Calculated properties

Calculations on [Ni(C3H4N2)2(OH)(H2O)3]+ in water (octahedral, triplet, ligand bound by 2 ring N, protonated at ring N ×2; ligand, in any protonation state: imidazole) with ωB97M-V/SMD//B3LYP-D4 with no outer waters yield an IAO net charge q(Ni) of 1.35 e, a mean intrinsic atomic orbital charge per imidazole ligand of 0.13 e, a mean IAO fragment charge per aquo ligand of 0.05 e, an IAO fragment charge of the hydroxido ligand of -0.75 e, an IAO charge on the most positive H of 0.427 e and an atomic spin population of nickel of 1.75.